DFT results

Formula & Space group & Functional & Result \\
\hline
TlUO2(HSeO3)(SeO3) & P21/c & r2SCAN & electrons per atom (filled shells, Tl 6s) 1.9; band centre from the valence band top (filled shells, Tl 6s) -2.18 eV; electrons per atom (filled shells, Tl 6p) 0.5; band centre from the valence band top (filled shells, Tl 6p) -2.53 eV; electrons per atom (filled shells, U 6d) 1.7; band centre from the valence band top (filled shells, U 6d) -3.51 eV \\
Cs2AgPuCl6 & Fm-3m & r2SCAN+U & net moment 0.50 μB per atom \\
NaAgF4 & I4/mcm & r2SCAN & mean Bader basin volume (Na) 8.0 Å³; mean Bader basin volume (Ag) 13.8 Å³; mean Bader basin volume (F) 14.2 Å³ \\
C7H11ClCuN2O & P-1 & r2SCAN+rVV10 & electrons per atom (filled shells, C 2p) 2.8; band centre from the valence band top (filled shells, C 2p) -5.23 eV; electrons per atom (filled shells, O 2p) 4.9; band centre from the valence band top (filled shells, O 2p) -3.60 eV; electrons per atom (filled shells, Cl 3p) 5.6; band centre from the valence band top (filled shells, Cl 3p) -1.70 eV \\